{"compound": "ordered Mg0.5Zn0.5O", "space_group": "Pmc21", "system": "Ni_Zn center, chemically ordered alloy, elemental reservoirs (Δμ_i = 0 for all species)", "method": "rev-vdW-DF2 with HSE06 band edges", "remark": "not checked against measurements", "formation energy with Fermi level in mid gap [eV]": 2.22, "most stable charge with Fermi level in mid gap [e]": 1}